Computed values

A neutral O monovacancy (next to 2 Al) in tetragonal Ba2AlNbO6 (barium aluminum niobate) (P4/mmm) (supercell size: 40 atoms) was studied in B3LYP (remark: doubtful: the moment doesn't fit the electron count, so bands are partly filled on this k-mesh), where its calculated widest gap near the Fermi level equals 1.787 eV, its calculated gap between filled and empty levels equals 0.000 eV, its net spin moment of the cell equals 1.5 μB and its largest spin moment on one atom equals 0.211 μB. Within HISS, the tetragonal PdTaTiHf(110) surface (P4mm) (slab thickness = 6.8 Å) (remark: doubtful: it includes the strain energy of another functional's geometry) is found to have a surface energy of 2.17 J/m2.